Calculations on a C atom (bonded to H, 2 C and Sc; C-C 1.42 Å, C-Sc 2.46 Å; one of 8 alike) of intact adsorbed Sc(MeCp)3 on α-cristobalite SiO2(101) with 4.9 single silanols per nm² (coverage 0.61 per nm²) with r2SCAN+rVV10 (remark: partly dissociated, with a bond stretched by over 18%) yield a d(C–H) of 1.08 Å and a height h above the top non-H atom of the adsorbate-free slab of 4.4 Å. Calculations on a C atom (in C4H10AlO; bonded to 3 H and C; 1.4 Å above the adsorbate-free surface's top heavy atom) of the adsorbed product of the step O-H* + AlMe2(OiPr) → O-AlMe(OiPr)* + CH4 on chlorinated α-Al2O3(0001), with 5.1 terminal Cl and 5.1 bridging OH per nm² (coverage 0.73 per nm²) with r2SCAN+rVV10 (remark: the product may have lower forms) yield a d(C–H) of 1.09 Å and a r(C-C) of 1.51 Å. With r2SCAN+rVV10, we obtain for a C atom (in C5HF6O2; bonded to H and 2 C, and to 2 Ta of the surface) of reacted hexafluoroacetylacetone (enol) (split into C5HF6O2 (on Ta) and H (on Ta)) on bare θ-TaN(0001), ending in Ta (coverage 1.12 per nm²) (remark: the surface is metastable, as it has a lower form; other products may be lower) a d(C–H) of 1.10 Å, a shortest C–C bond length of 1.48 Å, a length of the longest carbon–carbon bond of 1.49 Å, a r(C_ads–Ta_surf) of 2.46 Å and a height h above the top non-H atom of the adsorbate-free slab of 2.0 Å. With r2SCAN+rVV10, we obtain for a C atom (in C10H24N3W; bonded to 3 H and C; 4.8 Å above the adsorbate-free surface's top heavy atom; one of 3 alike) of the adsorbed product of the step O-H* + W(NtBu)2(NMe2)2 → O-W(NtBu)2(NMe2)* + HNMe2 on hydroxylated (-111) surface of monoclinic HfO2 with 2.3 terminal and 2.3 bridging OH groups per nm² (coverage 0.76 per nm²) (remark: the product may have lower forms) a d(C–H) of 1.09 Å and a r(C-C) of 1.53 Å.